DFT results

As measured, CaMoO4 (I41/a) has a formation enthalpy of -1541.4 kJ/mol (single crystal, 298 K). Within LDA, powellite (calcium molybdenum oxide) is found to have a formation enthalpy of -2.9 eV per atom.

AuKTe2 (space group #127) was studied in SCAN, where its computed bandgap equals 1.0 eV.

Within PBEsol, ordered Mg0.4Cd0.6S0.6Se0.4 (space group #160) (remark: without LO-TO splitting) is found to have a highest phonon wavenumber at q = 0 (without LO–TO splitting) of 354 1/cm.

MgLa3O (space group Pm-3m) was studied in WC (remark: doubtful), where its near-Fermi-level density of states (DOS, window half-width ≈ 0.2 eV) equals 0.730 states/eV per atom.